DFT results

Calculations on orthorhombic In₂N₅Sc₂Y (Cmcm, no. 63) with PBEsol (remark: doubtful: it includes the strain energy of another functional's geometry) yield an energy relative to the I4mm ordering of 4.170 meV per atom.